DFT results

r2SCAN predicts that chalcopyrite zinc tin phosphide has a λ (r2SCAN, 0.05 holes/atom) of 0.178, a logarithmic average phonon frequency ω$_{log}$ at 0.05 holes per atom in r2SCAN of 17.7 meV, an anisotropic T$_c$ at a doping of 0.05 holes per atom (r2SCAN) of 0.0 K and a r2SCAN superconducting transition temperature at a doping of 0.05 holes per atom of 0.0 K.

r2SCAN gives the (112) facet of Nb$_6$RhPd (space group P4/mmm, no. 123) an E$_{surf}$ of 2.2 J/m2.

r2SCAN gives CaScBi (space group P4/nmm, no. 129) a largest site-resolved magnetic moment of 0.67 μ_B, a magnetization of 0.00 T, an absolute value of the spin polarization at E$_F$ of 0.00 % and a FM stabilisation energy against the most favourable competing order of -5 meV per magnetic atom.

GLLB-SC predicts that orthorhombic zinc tin nitride (space group Pna2$_1$, no. 33) has a calculated bandgap E$_g$ from the GLLB-SC potential of 0.93 eV.

r2SCAN gives InGeS$_3$ (space group P$\bar{3}$1m, no. 162) an electronic contribution to the dielectric constant from r2SCAN of 6.58.

HSE06 predicts that Cu$_2$AlBS$_4$ (space group I$\bar{4}$, no. 82) has a phonon thermal conductivity along a at 300 K from the BTE with HSE06 force constants of 5.75 W m-1 K-1, a lattice thermal conductivity κ$_b$ at 300 K from HSE06 BTE calculations of 5.75 W m-1 K-1, a component of the lattice thermal conductivity tensor along c at 300 K (DFT-HSE06, BTE) of 6.91 W m-1 K-1, a phonon mean free path at which the normalized cumulative κ$_L$ reaches 0.5 (BTE with HSE06, T = 300 K) of 147.9 nm, an average isotopically pure lattice thermal conductivity at 300 K (BTE, HSE06) of 6.19 W m-1 K-1 and a 4ph share of the total scattering rate of heat-carrying phonons at 300 K (HSE06 phonon BTE) of 11.2 %.

r2SCAN predicts that La$_3$Pd$_4$Zn$_7$ (space group C2/m, no. 12) has a volume of 19 Å³ per atom.

r2SCAN predicts that the (111) surface of HfPtAu (space group P4/nmm) has a WF of 4.0 eV.